First-principles data

interstitial H in amorphous In-Zn-O with an In/Zn atomic ratio of 1/3, 153-atom sample no. 6 by HSE06 (relaxed in HSE06) + transition-state theory with r2SCAN prefactors (remark: a learned potential made the glass; the activation energy is too high, to judge by measurements) → log10 of the defect's diffusivity in cm²/s (charge +1, at 100 °C) -21.9, log10 of the defect's diffusivity in cm²/s (charge +1, at 200 °C) -17.5, log10 of the defect's diffusivity in cm²/s (charge +1, at 300 °C) -14.7, log10 of the defect's diffusivity in cm²/s (charge +1, at 400 °C) -12.7
O vacancy in amorphous Ga–Zn–O with a cation ratio Ga:Zn of 1:2, 156-atom sample no. 7 by DD-PBE0 + transition-state theory with r2SCAN prefactors (remark: a learned potential made the glass; not checked against measurements; the highest saddle's energy is only estimated; corrected for the glass's own relaxation) → log10 of the defect's diffusivity in cm²/s (at 100 °C, Fermi level at the conduction band minimum, with trapping at charge 0) -35.1, log10 of the defect's diffusivity in cm²/s (at 200 °C, Fermi level at the conduction band minimum, with trapping at charge 0) -27.3, log10 of the defect's diffusivity in cm²/s (at 300 °C, Fermi level at the conduction band minimum, with trapping at charge 0) -22.2, log10 of the defect's diffusivity in cm²/s (at 400 °C, Fermi level at the conduction band minimum, with trapping at charge 0) -18.6
vacant O site in amorphous In–Ga–Zn oxide (In:Ga:Zn = 1:2:1), 171-atom sample no. 1 by r2SCAN + transition-state theory (remark: a learned potential made the glass; not checked against measurements) → log10 of the defect's diffusivity in cm²/s (charge +2, at 100 °C) -22.1, log10 of the defect's diffusivity in cm²/s (charge +2, at 200 °C) -17.4, log10 of the defect's diffusivity in cm²/s (charge +2, at 300 °C) -14.4, log10 of the defect's diffusivity in cm²/s (charge +2, at 400 °C) -12.3
vacant O site in amorphous In–Ga–Zn oxide (In:Ga:Zn = 10:1:1), 177-atom sample no. 6 by HSE06 + transition-state theory with r2SCAN prefactors (remark: a learned potential made the glass; not checked against measurements; corrected for the glass's own relaxation) → log10 of the defect's diffusivity in cm²/s (charge +2, at 100 °C) -14.8, log10 of the defect's diffusivity in cm²/s (charge +2, at 200 °C) -11.8, log10 of the defect's diffusivity in cm²/s (charge +2, at 300 °C) -9.8, log10 of the defect's diffusivity in cm²/s (charge +2, at 400 °C) -8.5
interstitial H in amorphous Ga-Zn-O with an Ga/Zn atomic ratio of 2/1, 168-atom sample no. 5 by HISS + transition-state theory with r2SCAN prefactors (remark: a learned potential made the glass; the activation energy is too high, to judge by measurements) → log10 of the defect's diffusivity in cm²/s (charge +1, at 100 °C) -17.9, log10 of the defect's diffusivity in cm²/s (charge +1, at 200 °C) -14.4, log10 of the defect's diffusivity in cm²/s (charge +1, at 300 °C) -12.2, log10 of the defect's diffusivity in cm²/s (charge +1, at 400 °C) -10.7
interstitial H in amorphous Ga-Zn-O with an Ga/Zn atomic ratio of 1/1, 162-atom sample no. 2 by DD-PBE0 + transition-state theory with r2SCAN prefactors (remark: a learned potential made the glass; the activation energy is too high, to judge by measurements) → log10 of the defect's diffusivity in cm²/s (charge +1, at 100 °C) -16.7, log10 of the defect's diffusivity in cm²/s (charge +1, at 200 °C) -13.4, log10 of the defect's diffusivity in cm²/s (charge +1, at 300 °C) -11.2, log10 of the defect's diffusivity in cm²/s (charge +1, at 400 °C) -9.8
O vacancy in amorphous In–Zn–O with a cation ratio In:Zn of 1:1, 162-atom sample no. 6 by r2SCAN + transition-state theory (remark: a learned potential made the glass; not checked against measurements) → log10 of the defect's diffusivity in cm²/s (charge +2, at 100 °C) -18.8, log10 of the defect's diffusivity in cm²/s (charge +2, at 200 °C) -15.4, log10 of the defect's diffusivity in cm²/s (charge +2, at 300 °C) -13.2, log10 of the defect's diffusivity in cm²/s (charge +2, at 400 °C) -11.6
O vacancy in amorphous In–Ga–O with a cation ratio In:Ga of 2:1, 180-atom sample no. 5 by HISS + transition-state theory with r2SCAN prefactors (remark: a learned potential made the glass; not checked against measurements; corrected for the glass's own relaxation) → log10 of the defect's diffusivity in cm²/s (charge +2, at 100 °C) -16.3, log10 of the defect's diffusivity in cm²/s (charge +2, at 200 °C) -13.3, log10 of the defect's diffusivity in cm²/s (charge +2, at 300 °C) -11.4, log10 of the defect's diffusivity in cm²/s (charge +2, at 400 °C) -10.1
a-In-Ga-Zn-O (In:Ga:Zn = 2:2:1) containing an H_i defect, 168-atom sample no. 4 by r2SCAN + transition-state theory (remark: a learned potential made the glass; the activation energy is too high, to judge by measurements) → log10 of the defect's diffusivity in cm²/s (at 100 °C, Fermi level at the conduction band minimum, with trapping at charge -1) -18.9, log10 of the defect's diffusivity in cm²/s (at 200 °C, Fermi level at the conduction band minimum, with trapping at charge -1) -15.4, log10 of the defect's diffusivity in cm²/s (at 300 °C, Fermi level at the conduction band minimum, with trapping at charge -1) -13.1, log10 of the defect's diffusivity in cm²/s (at 400 °C, Fermi level at the conduction band minimum, with trapping at charge -1) -11.6
interstitial H in loosely packed, low-density amorphous InGaZnO₄ (5.53 g/cm³), mean over samples by HISS + transition-state theory with r2SCAN prefactors (remark: a learned potential made the glass; the activation energy is too high, to judge by measurements) → log10 of the defect's diffusivity in cm²/s (charge +1, at 100 °C) -20.4, log10 of the defect's diffusivity in cm²/s (charge +1, at 200 °C) -16.4, log10 of the defect's diffusivity in cm²/s (charge +1, at 300 °C) -13.8, log10 of the defect's diffusivity in cm²/s (charge +1, at 400 °C) -11.9
interstitial H in amorphous In-Ga-Zn oxide (In:Ga:Zn = 1:1:4), 156-atom sample no. 6 by r2SCAN + transition-state theory (remark: a learned potential made the glass; the activation energy is too high, to judge by measurements) → log10 of the defect's diffusivity in cm²/s (charge +1, at 100 °C) -16.3, log10 of the defect's diffusivity in cm²/s (charge +1, at 200 °C) -13.1, log10 of the defect's diffusivity in cm²/s (charge +1, at 300 °C) -10.9, log10 of the defect's diffusivity in cm²/s (charge +1, at 400 °C) -9.4
an O vacancy in amorphous In-Ga-Zn oxide (In:Ga:Zn = 2:3:1), 174-atom sample no. 1 by r2SCAN + transition-state theory (remark: a learned potential made the glass; not checked against measurements) → log10 of the defect's diffusivity in cm²/s (at 100 °C, Fermi level at the conduction band minimum, with trapping at charge 0) -23.7, log10 of the defect's diffusivity in cm²/s (at 200 °C, Fermi level at the conduction band minimum, with trapping at charge 0) -18.8, log10 of the defect's diffusivity in cm²/s (at 300 °C, Fermi level at the conduction band minimum, with trapping at charge 0) -15.7, log10 of the defect's diffusivity in cm²/s (at 400 °C, Fermi level at the conduction band minimum, with trapping at charge 0) -13.5
O vacancy in amorphous In–Ga–O with a cation ratio In:Ga of 1:5, 180-atom sample no. 8 by r2SCAN + transition-state theory (remark: a learned potential made the glass; not checked against measurements) → log10 of the defect's diffusivity in cm²/s (charge +2, at 100 °C) -21.3, log10 of the defect's diffusivity in cm²/s (charge +2, at 200 °C) -17.1, log10 of the defect's diffusivity in cm²/s (charge +2, at 300 °C) -14.4, log10 of the defect's diffusivity in cm²/s (charge +2, at 400 °C) -12.5
a-In-Ga-Zn-O (In:Ga:Zn = 5:1:6) containing an H_i defect, 162-atom sample no. 5 by DD-PBE0 + transition-state theory with r2SCAN prefactors (remark: a learned potential made the glass; the activation energy is too high, to judge by measurements) → log10 of the defect's diffusivity in cm²/s (charge +1, at 100 °C) -15.7, log10 of the defect's diffusivity in cm²/s (charge +1, at 200 °C) -12.7, log10 of the defect's diffusivity in cm²/s (charge +1, at 300 °C) -10.7, log10 of the defect's diffusivity in cm²/s (charge +1, at 400 °C) -9.4
vacant O site in amorphous In–Ga–Zn oxide (In:Ga:Zn = 1:1:2), 162-atom sample no. 1 by HISS + transition-state theory with r2SCAN prefactors (remark: a learned potential made the glass; not checked against measurements; corrected for the glass's own relaxation) → log10 of the defect's diffusivity in cm²/s (charge +2, at 100 °C) -20.0, log10 of the defect's diffusivity in cm²/s (charge +2, at 200 °C) -15.6, log10 of the defect's diffusivity in cm²/s (charge +2, at 300 °C) -12.9, log10 of the defect's diffusivity in cm²/s (charge +2, at 400 °C) -11.0
a-In-Ga-Zn-O (In:Ga:Zn = 3:1:1) containing an H_i defect, 168-atom sample no. 2 by HSE06 + transition-state theory with r2SCAN prefactors (remark: a learned potential made the glass; the activation energy is too high, to judge by measurements; the highest saddle's energy is only estimated) → log10 of the defect's diffusivity in cm²/s (charge +1, at 100 °C) -18.6, log10 of the defect's diffusivity in cm²/s (charge +1, at 200 °C) -14.8, log10 of the defect's diffusivity in cm²/s (charge +1, at 300 °C) -12.4, log10 of the defect's diffusivity in cm²/s (charge +1, at 400 °C) -10.8
vacant O site in amorphous In–Ga–Zn oxide (In:Ga:Zn = 3:1:2), 168-atom sample no. 5 by HSE06 + transition-state theory with r2SCAN prefactors (remark: a learned potential made the glass; not checked against measurements; the highest saddle's energy is only estimated) → log10 of the defect's diffusivity in cm²/s (at 100 °C, Fermi level at the conduction band minimum, with trapping at charge 0) -15.2, log10 of the defect's diffusivity in cm²/s (at 200 °C, Fermi level at the conduction band minimum, with trapping at charge 0) -12.2, log10 of the defect's diffusivity in cm²/s (at 300 °C, Fermi level at the conduction band minimum, with trapping at charge 0) -10.4, log10 of the defect's diffusivity in cm²/s (at 400 °C, Fermi level at the conduction band minimum, with trapping at charge 0) -9.1
vacant O site in amorphous In–Ga–Zn oxide (In:Ga:Zn = 4:2:3), mean over samples by r2SCAN + transition-state theory (remark: a learned potential made the glass; not checked against measurements) → log10 of the defect's diffusivity in cm²/s (at 100 °C, Fermi level at the conduction band minimum, with trapping at charge 0) -18.9, log10 of the defect's diffusivity in cm²/s (at 200 °C, Fermi level at the conduction band minimum, with trapping at charge 0) -15.2, log10 of the defect's diffusivity in cm²/s (at 300 °C, Fermi level at the conduction band minimum, with trapping at charge 0) -12.8, log10 of the defect's diffusivity in cm²/s (at 400 °C, Fermi level at the conduction band minimum, with trapping at charge 0) -11.1
vacant O site in amorphous In–Ga–Zn oxide (In:Ga:Zn = 4:1:1), 174-atom sample no. 7 by HSE06 (relaxed in HSE06) + transition-state theory with r2SCAN prefactors (remark: a learned potential made the glass; not checked against measurements; the highest saddle's energy is only estimated) → log10 of the defect's diffusivity in cm²/s (charge +2, at 100 °C) -21.0, log10 of the defect's diffusivity in cm²/s (charge +2, at 200 °C) -17.0, log10 of the defect's diffusivity in cm²/s (charge +2, at 300 °C) -14.4, log10 of the defect's diffusivity in cm²/s (charge +2, at 400 °C) -12.6
O vacancy in amorphous In–Ga–O with a cation ratio In:Ga of 1:2, 180-atom sample no. 7 by HSE06 + transition-state theory with r2SCAN prefactors (remark: a learned potential made the glass; not checked against measurements) → log10 of the defect's diffusivity in cm²/s (at 100 °C, Fermi level at the conduction band minimum, with trapping at charge 0) -27.5, log10 of the defect's diffusivity in cm²/s (at 200 °C, Fermi level at the conduction band minimum, with trapping at charge 0) -21.9, log10 of the defect's diffusivity in cm²/s (at 300 °C, Fermi level at the conduction band minimum, with trapping at charge 0) -18.3, log10 of the defect's diffusivity in cm²/s (at 400 °C, Fermi level at the conduction band minimum, with trapping at charge 0) -15.7
interstitial H in amorphous Ga-Zn oxide (Ga:Zn = 5:1), 174-atom sample no. 3 by r2SCAN + transition-state theory (remark: a learned potential made the glass; the activation energy is too high, to judge by measurements) → log10 of the defect's diffusivity in cm²/s (charge +1, at 100 °C) -18.7, log10 of the defect's diffusivity in cm²/s (charge +1, at 200 °C) -15.0, log10 of the defect's diffusivity in cm²/s (charge +1, at 300 °C) -12.6, log10 of the defect's diffusivity in cm²/s (charge +1, at 400 °C) -10.9
an O vacancy in amorphous In-Ga-Zn oxide (In:Ga:Zn = 2:1:3), 162-atom sample no. 5 by HSE06 + transition-state theory with r2SCAN prefactors (remark: a learned potential made the glass; not checked against measurements) → log10 of the defect's diffusivity in cm²/s (charge +2, at 100 °C) -20.9, log10 of the defect's diffusivity in cm²/s (charge +2, at 200 °C) -17.0, log10 of the defect's diffusivity in cm²/s (charge +2, at 300 °C) -14.5, log10 of the defect's diffusivity in cm²/s (charge +2, at 400 °C) -12.6
O vacancy in amorphous In–Zn–O with a cation ratio In:Zn of 5:1, 174-atom sample no. 3 by DD-PBE0 + transition-state theory with r2SCAN prefactors (remark: a learned potential made the glass; not checked against measurements; corrected for the glass's own relaxation) → log10 of the defect's diffusivity in cm²/s (charge +2, at 100 °C) -19.0, log10 of the defect's diffusivity in cm²/s (charge +2, at 200 °C) -15.0, log10 of the defect's diffusivity in cm²/s (charge +2, at 300 °C) -12.5, log10 of the defect's diffusivity in cm²/s (charge +2, at 400 °C) -10.7
interstitial H in amorphous In-Ga-O with an In/Ga atomic ratio of 1/1, 180-atom sample no. 2 by HSE06 + transition-state theory with r2SCAN prefactors (remark: a learned potential made the glass; the activation energy is too high, to judge by measurements; the highest saddle's energy is only estimated) → log10 of the defect's diffusivity in cm²/s (charge +1, at 100 °C) -18.7, log10 of the defect's diffusivity in cm²/s (charge +1, at 200 °C) -15.0, log10 of the defect's diffusivity in cm²/s (charge +1, at 300 °C) -12.5, log10 of the defect's diffusivity in cm²/s (charge +1, at 400 °C) -10.9
a-In-Ga-Zn-O (In:Ga:Zn = 3:2:1) containing an H_i defect, 174-atom sample no. 7 by HSE06 (relaxed in HSE06) + transition-state theory with r2SCAN prefactors (remark: a learned potential made the glass; the activation energy is too high, to judge by measurements) → log10 of the defect's diffusivity in cm²/s (charge +1, at 100 °C) -19.2, log10 of the defect's diffusivity in cm²/s (charge +1, at 200 °C) -15.3, log10 of the defect's diffusivity in cm²/s (charge +1, at 300 °C) -12.7, log10 of the defect's diffusivity in cm²/s (charge +1, at 400 °C) -11.0
interstitial H in amorphous In-Zn-O with an In/Zn atomic ratio of 2/1, 168-atom sample no. 7 by r2SCAN + transition-state theory (remark: a learned potential made the glass; the activation energy is too high, to judge by measurements) → log10 of the defect's diffusivity in cm²/s (charge +1, at 100 °C) -18.7, log10 of the defect's diffusivity in cm²/s (charge +1, at 200 °C) -15.2, log10 of the defect's diffusivity in cm²/s (charge +1, at 300 °C) -12.9, log10 of the defect's diffusivity in cm²/s (charge +1, at 400 °C) -11.3
vacant O site in amorphous In–Ga–Zn oxide (In:Ga:Zn = 1:4:1), 174-atom sample no. 4 by DD-PBE0 + transition-state theory with r2SCAN prefactors (remark: a learned potential made the glass; not checked against measurements) → log10 of the defect's diffusivity in cm²/s (at 100 °C, Fermi level at the conduction band minimum, with trapping at charge 0) -35.3, log10 of the defect's diffusivity in cm²/s (at 200 °C, Fermi level at the conduction band minimum, with trapping at charge 0) -27.9, log10 of the defect's diffusivity in cm²/s (at 300 °C, Fermi level at the conduction band minimum, with trapping at charge 0) -23.0, log10 of the defect's diffusivity in cm²/s (at 400 °C, Fermi level at the conduction band minimum, with trapping at charge 0) -19.6
interstitial H in amorphous Ga-Zn-O with an Ga/Zn atomic ratio of 1/5, 150-atom sample no. 7 by HISS + transition-state theory with r2SCAN prefactors (remark: a learned potential made the glass; the activation energy is too high, to judge by measurements) → log10 of the defect's diffusivity in cm²/s (charge +1, at 100 °C) -21.4, log10 of the defect's diffusivity in cm²/s (charge +1, at 200 °C) -17.2, log10 of the defect's diffusivity in cm²/s (charge +1, at 300 °C) -14.3, log10 of the defect's diffusivity in cm²/s (charge +1, at 400 °C) -12.3
vacant O site in amorphous In–Ga–Zn oxide (In:Ga:Zn = 1:3:2), mean over samples by r2SCAN + transition-state theory (remark: a learned potential made the glass; not checked against measurements) → log10 of the defect's diffusivity in cm²/s (at 100 °C, Fermi level at the conduction band minimum, with trapping at charge 0) -22.7, log10 of the defect's diffusivity in cm²/s (at 200 °C, Fermi level at the conduction band minimum, with trapping at charge 0) -18.2, log10 of the defect's diffusivity in cm²/s (at 300 °C, Fermi level at the conduction band minimum, with trapping at charge 0) -15.3, log10 of the defect's diffusivity in cm²/s (at 400 °C, Fermi level at the conduction band minimum, with trapping at charge 0) -13.3
O vacancy in amorphous In–Zn–O with a cation ratio In:Zn of 1:2, 156-atom sample no. 7 by HSE06 + transition-state theory with r2SCAN prefactors (remark: a learned potential made the glass; not checked against measurements; the highest saddle's energy is only estimated) → log10 of the defect's diffusivity in cm²/s (charge +2, at 100 °C) -17.0, log10 of the defect's diffusivity in cm²/s (charge +2, at 200 °C) -13.7, log10 of the defect's diffusivity in cm²/s (charge +2, at 300 °C) -11.6, log10 of the defect's diffusivity in cm²/s (charge +2, at 400 °C) -10.0